DFT results

crystal  space group  system  theory  result
tetragonal Ag₂Gd  I4/mmm, tetragonal  -  DFT (r2SCAN)  electronic density of states near the Fermi level (within about 0.4 eV) 0.433 states/eV per atom; DOS spin polarization near EF 4.54 %; maximum site-projected spin moment 7.169 μ_B
B1 cadmium(II) selenide  -  gold replacing cadmium, substitution level 1/16  DFT (PBEsol)  electronic density of states near the Fermi level (within about 0.4 eV) 0.140 states/eV per atom
rhombohedral OsLi₂Cl₆  R3̄, rhombohedral  tantalum replacing osmium, substitution level 1/4  DFT (r2SCAN)  electronic density of states near the Fermi level (within about 0.4 eV) 0.236 states/eV per atom; DOS spin polarization near EF -87.92 %; total magnetization of the cell 5 μ_B; maximum site-projected spin moment 1.139 μ_B
tetragonal ZnPd₈Mg₂  P4/mmm, tetragonal  -  optPBE-vdW  electronic density of states near the Fermi level (within about 0.4 eV) 0.758 states/eV per atom; shear modulus (VRH average) 31.37 GPa; Hill Young's modulus EH 86.64 GPa; C11 143.4 GPa; C12 113.1 GPa; C13 112.3 GPa
orthorhombic Zn₄AuSr₂Ge₃  C222, orthorhombic  -  DFT (PBEsol)  electronic density of states near the Fermi level (within about 0.4 eV) 0.294 states/eV per atom
rhombohedral Sn₂Ag₂Mg₂Sr  R3̄m, rhombohedral  -  hybrid DFT (HSE06)  electronic density of states near the Fermi level (within about 0.4 eV) 0.208 states/eV per atom
triclinic In₆Au₅Sb₄  P1, triclinic  cadmium replacing indium (site 5 of 6), substitution level 1/12  DFT (PBEsol)  electronic density of states near the Fermi level (within about 0.4 eV) 0.375 states/eV per atom
Bi10Te3  R-3m  neutral Bi vacancy (site 2 of 5), 52-atom cell  DFT (r2SCAN)  electronic density of states near the Fermi level (within about 0.4 eV) 0.244 states/eV per atom